## TaVN (No. 156)
r²SCAN+SOC results
density of states within about 0.2 eV of the Fermi level: 0.493 states/eV per atom
mean Fermi velocity: 4.632 10⁵ m/s

## IrB (P-6m2), (11-20) surface, 10.6 Å film
optB86b-vdW results
density of states within about 0.2 eV of the Fermi level: 0.470 states/eV per atom

## SrRhCoAs2 (No. 119)
TM results
density of states within about 0.2 eV of the Fermi level: 0.710 states/eV per atom

## Ba2YS3 (C2/m), (010) surface, 12.6 Å film
HSE06 results
density of states within about 0.2 eV of the Fermi level: 0.360 states/eV per atom

## Co5Cu2(11-20) surface (No. 166), 4.9 Å thick film
r²SCAN+rVV10 results
density of states within about 0.2 eV of the Fermi level: 0.652 states/eV per atom
spin polarisation near the Fermi level: -50.87 %
largest spin moment on one atom: 2.102 μB

## NbPtS2Se2 (Pm)
optB88-vdW results
density of states within about 0.2 eV of the Fermi level: 0.530 states/eV per atom

## Ta2MoGe2Si4(001) surface (No. 5), 19.8 Å thick film
HISS+SOC results
density of states within about 0.2 eV of the Fermi level: 0.340 states/eV per atom

## TiRhCoSn(110) surface (No. 216), 4.4 Å thick film
r²SCAN results
remark: not the ground state; doubtful
density of states within about 0.2 eV of the Fermi level: 0.751 states/eV per atom
spin polarisation near the Fermi level: -19.29 %
largest spin moment on one atom: 1.471 μB